Within r2SCAN, S bound to the Ru vacancy in Ru2Al3 (space group #139) (S next to 4 Ru and 5 Al, one Al atom moved from its own site to a site of Ru) is found to have a shortest S-Ru interatomic distance of 2.33 angstrom, a shortest S-Al interatomic distance of 2.68 angstrom and a S–vacancy distance (vacancy on the nearest ideal Al site) of 0.19 angstrom.